Within PBE, CdInAlO₄ (R3m, rhombohedral) (sheared by +4.5% between the [112̄0] and [0001] axes) (remark: doubtful) is found to have a hole mass (harmonic mean over directions) of 2.671 m_e.
Ca₂GaSbO₆ (P4/mmm, tetragonal) was studied in PBE, where its lowest optical phonon at the zone centre (negative if imaginary) equals -69.35 cm⁻¹.